DFT results

Within r2SCAN meta-GGA, ordered Sc₀.₂In₀.₄Ga₀.₄N in #44 is found to have a heat of formation of -0.61 eV per atom.

Within DFT (PBEsol), Ti₂As in #189 is found to have a heat of formation of -0.90 eV per atom.

MgPb₂Sn₂Te₅ in #44 was studied in SevenNet-l3i5 (machine-learned potential), where its heat of formation equals -0.43 eV per atom.

MgIn₂ZrN₄ in #121 was studied in r2SCAN+D3(BJ)-ATM, where its heat of formation equals -0.78 eV per atom.

Within PET-OMat-S (machine-learned potential), BaSrCu4 in Immm is found to have a heat of formation of -0.05 eV per atom.

ordered In₀.₂₅Ga₀.₅Al₀.₂₅As in #156 was studied in r2SCAN meta-GGA, where its heat of formation equals -0.45 eV per atom.

Within r2SCAN meta-GGA, Rb3LaF6 in C2/m is found to have a heat of formation of -3.50 eV per atom.

LaCuZnGe₂ in #119 was studied in AM05, where its heat of formation equals -0.54 eV per atom.

Within HSE06 hybrid DFT, Fe₂IrZn in #123 is found to have a heat of formation of -0.23 eV per atom.

Within r2SCAN meta-GGA, Na₂TiO₃ in #44 is found to have a heat of formation of -2.68 eV per atom. Measurements on Na2TiO3 (A) find a formation enthalpy of -1576.1 kJ/mol (298 K).

Within DFT (PBEsol), W2Co in Cmmm is found to have a heat of formation of 0.17 eV per atom.

CaZn2In in Fm-3m was studied in r2SCAN-L, where its heat of formation equals -0.24 eV per atom.